Calculated properties

Within r2SCAN on r2SCAN+rVV10 geometries, a surface Mo atom (bonded to H and 10 Mo, and to C of the adsorbate; level with the adsorbate-free surface's top heavy atom; one of 3 alike) beside intact adsorbed Hf(MeCp)2Me(OMe) on bare Mo(110) (coverage 0.65 per nm²) (remark: partly dissociated, with a bond stretched by over 18%; at best metastable, as a reacted form is lower) is found to have a Bader charge of Mo (ground state) of 0.10 e, a Bader charge of Mo (with the core hole, counting its charge) of -0.34 e and a range of the initial-state Mo 3d5/2 shifts over the like atoms (highest less lowest) of 0.15 eV.